At the PBE0@PBE level, Al5GaAs4Sb2 (P1) (-2% biaxial strain in the (100) plane) shows a calculated smallest direct gap of 2.143 eV.
At the MACE-MPA-0 (machine-learned potential) level, Be2Ge (Fm-3m) (+1.5% biaxial strain parallel to (110)) shows a volume of 12.9 Å³ per atom.
At the PBEsol level, an isolated sheet of Br4HgZn (both in-plane lattice constants changed by +3.6%) shows a lowest optical phonon at the zone centre (negative if imaginary) of 35.73 cm⁻¹.
According to HSE06@PBE, AgCl6Cs2Ga (P-3m1) (uniaxial ε_[0001] = +2.4%, ε_⊥ = 0) has a calculated band gap of 3.95 eV.
According to PET-OMat-S (machine-learned potential), CGePb2 (P63mc) has a volume of 26.1 Å³ per atom.
According to PBE, an isolated sheet of Al2SSe has an ionization potential of 5.97 eV.
At the PET-MAD-S 1.6 (machine-learned potential) level, CsNa5S6 (Amm2) shows a volume of 26.1 Å³ per atom.
According to r2SCAN, wurtzite SiGe (P63mc) has an elastic Debye temperature of 474.6 K.
At the SevenNet-0 (machine-learned potential) level, Mg2O3Zn (P-3m1) (-3% [0001] uniaxial strain) shows a volume of 9.7 Å³ per atom.
At the GFN1-xTB (tight binding) level, W3MoSe8 (Pmm2) (-0.75% biaxial strain in the (010) plane) shows a calculated band gap of 1.20 eV.
At the PBEsol level, BrClK2 (C2/m) (+4.5% shear, axes [100] and [010]) shows a hole mass (harmonic mean over directions) of 1.543 m_e, an energy relative to the unstrained cell of 3.126 meV/atom and a shear stress of 0.681 GPa.
According to LDA (VWN), Al2NiRu (P4/mmm) (-1% biaxial strain parallel to (110)) has a density of states within about 0.2 eV of the Fermi level of 0.343 states/eV per atom and a mean Fermi velocity of 5.428 10⁵ m/s.